| formula | space group | functional | remark | result |
|---|---|---|---|---|
| LiSrSb | No. 62 | r²SCAN+SOC | The undoped crystal's own electrons and holes change the coefficient by 10 μV/K or more up to 10¹⁸ per cm³ at 900 K, and the second set's often at heavier doping and lower temperature too. Those values hang on the gap, and on giving electrons and holes the same relaxation time. r2SCAN usually makes a gap too narrow. HSE06 gives these bands a gap of 1.01 eV | intrinsic carrier concentration at 600 K 5.8e+15 cm^-3; intrinsic carrier concentration at 900 K 2.2e+17 cm^-3 |
| AgTeSe3 | No. 12 | r²SCAN+SOC | The undoped crystal's own electrons and holes change the coefficient by 10 μV/K or more up to 10²⁰ per cm³ at 300 K, up to 10²⁰ at 600 K and up to 10²¹ at 900 K, and the second set's often at heavier doping and lower temperature too. Those values, of which some even have their sign reversed, hang on the overlap, and on giving electrons and holes the same relaxation time. r2SCAN can close a real gap. HSE06 gives these bands a gap of 0.16 eV | intrinsic carrier concentration at 300 K 5e+19 cm^-3; intrinsic carrier concentration at 600 K 1e+20 cm^-3; intrinsic carrier concentration at 900 K 1.7e+20 cm^-3 |
| K3Ag3As2 | No. 166 | HSE06+SOC | - | intrinsic carrier concentration at 900 K 4.3e+15 cm^-3 |
| zincblende cadmium oxide | - | r²SCAN+SOC | The undoped crystal's own electrons and holes change the coefficient by 10 μV/K or more up to 10¹⁹ per cm³ at 300 K, up to 10²⁰ at 600 K and up to 10²⁰ at 900 K, and the second set's often at heavier doping and lower temperature too. Those values, of which some even have their sign reversed, hang on the gap, and on giving electrons and holes the same relaxation time. r2SCAN usually makes a gap too narrow. HSE06 gives these bands a gap of 0.97 eV | intrinsic carrier concentration at 300 K 1.1e+18 cm^-3; intrinsic carrier concentration at 600 K 7e+18 cm^-3; intrinsic carrier concentration at 900 K 2e+19 cm^-3 |
| Zn2SnTe4 | No. 111 | HSE06+SOC | - | intrinsic carrier concentration at 300 K 6.2e+16 cm^-3; intrinsic carrier concentration at 600 K 1.7e+18 cm^-3; intrinsic carrier concentration at 900 K 7.8e+18 cm^-3 |
| Cu2CdGeTeS3 | No. 8 | r²SCAN+SOC | The undoped crystal's own electrons and holes change the coefficient by 10 μV/K or more up to 10¹⁸ per cm³ at 600 K and up to 10¹⁹ at 900 K, and the second set's often at heavier doping and lower temperature too. Those values, of which some even have their sign reversed, hang on the gap, and on giving electrons and holes the same relaxation time. r2SCAN usually makes a gap too narrow. HSE06 gives these bands a gap of 1.17 eV | intrinsic carrier concentration at 300 K 4.6e+14 cm^-3; intrinsic carrier concentration at 600 K 2.1e+17 cm^-3; intrinsic carrier concentration at 900 K 2.4e+18 cm^-3 |
| RbSb2 | No. 12 | HSE06+SOC | - | intrinsic carrier concentration at 600 K 1.5e+16 cm^-3; intrinsic carrier concentration at 900 K 5e+17 cm^-3 |
| SrZnSn | No. 194 | r²SCAN+SOC | The undoped crystal's own electrons and holes change the coefficient by 10 μV/K or more up to 10²⁰ per cm³ at 300 K, up to 10²⁰ at 600 K and up to 10²⁰ at 900 K, and the second set's often at heavier doping and lower temperature too. Those values, of which some even have their sign reversed, hang on the overlap, and on giving electrons and holes the same relaxation time. r2SCAN can close a real gap. HSE06 gives these bands no gap | intrinsic carrier concentration at 300 K 1.8e+20 cm^-3; intrinsic carrier concentration at 600 K 2.2e+20 cm^-3; intrinsic carrier concentration at 900 K 2.9e+20 cm^-3 |